Calculations on the (10-10) surface plane of hexagonal W-Be compound WBe2 in P6_3/mmc, no. 194 with r2SCAN meta-GGA yield a surface energy γ of 3.5 J/m2.
With r²SCAN+U, we obtain for rhombohedral Ni3GeO6 in R3, no. 146 a ΔEf of -1.3 eV/atom.
With r²SCAN+rVV10, we obtain for trigonal zirconium molybdate in P-31c, no. 163 a net magnetic moment μ of 0.0 Bohr magnetons per atom.
With r2SCAN meta-GGA, we obtain for Mg3MoO6 in R3 a ΔEf of -2.6 eV/atom.
Calculations on BaMg(TeO3)2 in R-3 with r2SCAN meta-GGA yield a net magnetic moment μ of 0.0 Bohr magnetons per atom.
Calculations on tetragonal ZnGa2GeAs4 in I-42m, no. 121 (carriers: electrons) with PBEsol, with HSE06's band energies yield a μn from full matrix elements, maximum over axes of 17000 cm²/(V s), an ab-plane electron mobility μe for tetragonal, trigonal or hexagonal symmetry of 16000 cm²/(V s), an electron mobility along [001] (tetragonal) or [0001] (trigonal or hexagonal) of 17000 cm²/(V s), a μ(m*_DOS/m0)^(3/2) for electrons of 250 cm²/(V s), an electron momentum relaxation time of 630 fs and a thermopower magnitude at an electron density of 10¹⁸ cm⁻³ from the same model of 130 μV K⁻¹.
Measurements on AgGaO2 (α, delafossite, R-3m) find a band gap of 2.38 eV. Measurements on AgGaO2 (β, cristobalite structure, Pna21) find a band gap of 2.18 eV. With HSE06 hybrid DFT, we obtain for 2H-silver gallium oxide a theoretical smallest direct band-gap energy Eg,dir of 3.47 eV and a theoretical Eg^SOC of 2.08 eV.
Calculations on KNaCaCuO2 in I-4m2 with r2SCAN meta-GGA yield a density of 3.24 g cm⁻³, a formation energy ΔEcp relative to the most competing phases of 342 meV/atom, a cohesive energy Ec of 3.63 eV/atom and a Fermi-level density of states of 0.30 per eV per atom.